Calculations on Sc substituting for Ti in TiMnPtAl in F-43m (1 in 8) with PBEsol yield a substitution energy of 0.60 eV.
With r2SCAN+SOC, we obtain for the Na_Nb defect in Nb2C in P-3m1, #164 (1 out of 18) (remark: doubtful: it includes the strain energy of another functional's geometry) a substitution energy of 3.90 eV.
Calculations on the Pd_Au defect (8-fold site) in Zr4NbAu3 in P4/mmm, #123 (1 out of 12) with r2SCAN+D3(BJ)+SOC (remark: doubtful: it includes the strain energy of another functional's geometry) yield a substitution energy of -0.03 eV.
With HSE06, we obtain for the Na_Al defect in chalcopyrite AgAlS2 in I-42d, #122 (1 out of 8) a substitution energy of 4.00 eV.
Calculations on the Bi_Te defect in ordered SnS1.5Te0.5 in P3m1, #156 (1 out of 4) with rev-vdW-DF2 yield a substitution energy of -0.25 eV.
Calculations on Pb substituting for Ta (site 2 of 3) in ZrTaC2 in P3m1 (1 in 9) with SevenNet-0 (machine-learned potential) yield a substitution energy of 5.67 eV.
Calculations on N substituting for O in La9Al3O2 in P-3m1 (1 in 4) with r2SCAN+D3(BJ)-ATM yield a substitution energy of 2.67 eV.
Calculations on Cr substituting for W in HfWRuC in P-6m2 (1 in 8) with WC (remark: doubtful: it includes the strain energy of another functional's geometry) yield a substitution energy of 0.43 eV.
With HSE06, we obtain for Bi substituting for Pb (next to 6 Te) in Pb3Sn3SeTe5 in P2/m (1 in 6) a substitution energy of 1.17 eV.
Calculations on the Ta_Ti defect in Ti2Ni2Ag in P4/mbm, #127 (1 out of 12) with r2SCAN+SOC yield a substitution energy of 0.63 eV.
With BEEF-vdW, we obtain for the Hg_Cd defect in Y2CdGe2 in P4/mbm, #127 (1 out of 6) (remark: doubtful: it includes the strain energy of another functional's geometry) a substitution energy of 0.43 eV.
Calculations on the Pb_Al defect (site 1 of 2) in In2GaAl3Sb6 in P1, #1 (1 out of 9) with r2SCAN+rVV10 (remark: doubtful) yield a substitution energy of 1.29 eV.
Calculations on the Ge_N defect (site 4 of 6) in SrMoN3 in P1, #1 (1 out of 18) with PET-OMat-S (machine-learned potential) yield a substitution energy of 4.02 eV.
With PBEsol, we obtain for a vanadium-on-Si substitution in wurtzite SiC (1 out of 18) a substitution energy of 2.43 eV.
Calculations on the Mg_In defect (site 6 of 7) in In7P4As2Sb in Imm2, #44 (1 out of 14) with r2SCAN yield a substitution energy of 0.01 eV.
Calculations on the Pb_Mg defect in MgPt2 in I4_1/amd, #141 (1 out of 8) with vdW-DF3-opt2 (remark: doubtful: it includes the strain energy of another functional's geometry) yield a substitution energy of 1.90 eV.
With HSE06, we obtain for the Lu_Y defect (next to 2 Al, 10 Y and 1 Zn) in Y8ZnAl2 in P-1, #2 (1 out of 24) (remark: doubtful: it includes the strain energy of another functional's geometry) a substitution energy of 0.09 eV.
Calculations on the Cl_I defect in KHBrI in Pm, #6 (1 out of 8) with HSE06 yield a substitution energy of -0.72 eV.
Calculations on the Cl_Se defect (site 3 of 3) in ordered Mg0.375Zn0.625S0.625Se0.375 in Pm, #6 (1 out of 6) with LDA (remark: doubtful: it includes the strain energy of another functional's geometry) yield a substitution energy of 0.91 eV.
Calculations on the Zn_Li defect in LiPbBr3 in P2_1/m, #11 (1 out of 6) with r2SCAN+SOC (remark: doubtful: it includes the strain energy of another functional's geometry) yield a substitution energy of 2.94 eV.
With SevenNet-0+D3(BJ) (machine-learned potential), we obtain for the As_O defect (next to 2 Ge and 1 Si) in ordered Ge0.5Si0.5O2 in Cmmm, #65 (1 out of 32) a substitution energy of 9.04 eV.
With MACE-MPA-0 (machine-learned potential), we obtain for the In_Sn defect (site 1 of 2) in YRu4Sn6 in I-42m, #121 (1 out of 18) a substitution energy of 0.39 eV.
With HSE06, we obtain for the Nb_Zr defect in Zr2Rh2Ag in P4/mbm, #127 (1 out of 12) a substitution energy of 1.13 eV.
With r2SCAN+D3(BJ), we obtain for the H_O defect (site 1 of 7) in Ba3V4O13 in C2/c, #15 (1 out of 26) (remark: doubtful: it includes the strain energy of another functional's geometry) a substitution energy of 5.18 eV.
Calculations on Hf substituting for Zr in Zr2SnSiTe2 in P-4m2 (1 in 8) with HSE06 (remark: doubtful: it includes the strain energy of another functional's geometry) yield a substitution energy of 0.45 eV.
Calculations on Pb substituting for Al in Fe2AlB2 in P4/mbm (1 in 6) with PBEsol yield a substitution energy of 5.35 eV.
Calculations on the P_Sb defect in SbTe5 in P2/m, #10 (1 out of 4) with HSE06 (remark: doubtful: the cells may differ in a second way, such as a distortion that only some of them made, so their differences needn't come from the stated change) yield a substitution energy of 0.31 eV.
With PET-OMat-S+D3(BJ) (machine-learned potential), we obtain for the Au_Ga defect in chalcopyrite AgGaSe2 (1 out of 8) a substitution energy of 2.42 eV.
Calculations on the Zn_Al defect (next to 9 Al and 3 Cu) in Ag3Cu2Al3 in R3m, #160 (1 out of 12) with PBEsol yield a substitution energy of 0.21 eV.
Calculations on the Be_Ga defect in 2H β-GaSe (1 out of 16) with rev-vdW-DF2 yield a substitution energy of 0.52 eV.
With r2SCAN+rVV10, we obtain for the Na_Sr defect in SrAg2S2 in Fddd, #70 (1 out of 6) a substitution energy of 3.58 eV.
Calculations on the Li_Zn defect in Y2ZnAl in Amm2, #38 (1 out of 6) with r2SCAN+SOC (remark: doubtful: it includes the strain energy of another functional's geometry) yield a substitution energy of 1.09 eV.